Simulation summary

## KO$_3$Br (P2$_1$/m)
LDA results
remark: doubtful: it includes the strain energy of another functional's geometry
formation energy per atom: -0.9 eV/atom
experiment: KO3Br (R3m): formation enthalpy = -360.2 kJ/mol (298 K)

## BaZn$_2$Si (P6$_3$/mmc)
vdW-DF3-opt2 results
remark: doubtful: it includes the strain energy of another functional's geometry
formation energy per atom: -0.2 eV/atom